DFT results

HSE gives a Re-on-Si substitution in α-quartz silicon(IV) oxide in P3221, No. 154 (charge +1, spin 1, about C2 symmetry, nucleus: O with 1 Si at 1.66 Å and 1 Re at 1.83 Å, 1.83 Å from the atom with the most spin, mean of 2 alike) a ¹⁷O A-tensor eigenvalue of smallest magnitude of 8.57 MHz, an intermediate-magnitude principal value of the ¹⁷O hyperfine tensor of -10.6 MHz, a principal component of A(¹⁷O) with the largest absolute value of -16.7 MHz and a core contribution to the ¹⁷O Fermi contact term of 9.92 MHz.

HSE gives a H–Ti defect pair (H_i–Ti_Hf) in ferroelectric orthorhombic hafnium(IV) oxide (charge -3, spin 1, about C1 symmetry, nucleus: O with 3 Hf at 2.04 to 2.32 Å, 1 H at 2.15 Å and 1 Ti at 2.25 Å, 2.25 Å from the atom with the most spin) (remark: the electron may be partly the host's own) a ¹⁷O A-tensor eigenvalue of smallest magnitude of 0.86 MHz, an intermediate-magnitude principal value of the ¹⁷O hyperfine tensor of 2.17 MHz, a principal component of A(¹⁷O) with the largest absolute value of 2.79 MHz and a core contribution to the ¹⁷O Fermi contact term of 0.03 MHz.

HSE gives C on O's site next to Mg on Al's site in α-Al2O3 in R-3c (charge -1, spin 1, about C1 symmetry, nucleus: O with 4 Al at 1.85 to 1.97 Å, 2.69 Å from the atom with the most spin) a ¹⁷O A-tensor eigenvalue of smallest magnitude of -11.2 MHz, an intermediate-magnitude principal value of the ¹⁷O hyperfine tensor of -11.4 MHz, a principal component of A(¹⁷O) with the largest absolute value of -21.4 MHz and a core contribution to the ¹⁷O Fermi contact term of 2.35 MHz.

HSE gives a vanadium-on-Zr substitution in baddeleyite (zirconium(IV) oxide) (charge -1, spin 1, about C1 symmetry, nucleus: O with 3 Zr at 2.13 to 2.26 Å and 1 V at 2.19 Å, 2.19 Å from the atom with the most spin) a ¹⁷O A-tensor eigenvalue of smallest magnitude of 0.29 MHz, an intermediate-magnitude principal value of the ¹⁷O hyperfine tensor of 1.79 MHz, a principal component of A(¹⁷O) with the largest absolute value of 3.90 MHz and a core contribution to the ¹⁷O Fermi contact term of -0.06 MHz.

HSE predicts that a Ni-on-La substitution in hexagonal lanthanum sesquioxide in P-3m1, No. 164 (charge -1, spin 1, about C3v symmetry, nucleus: O with 1 Ni at 2.00 Å and 3 La at 2.33 Å, 2.0 Å from the atom with the most spin) has a ¹⁷O A-tensor eigenvalue of smallest magnitude of -11.5 MHz, an intermediate-magnitude principal value of the ¹⁷O hyperfine tensor of -11.5 MHz, a principal component of A(¹⁷O) with the largest absolute value of -30.8 MHz and a core contribution to the ¹⁷O Fermi contact term of 4.56 MHz.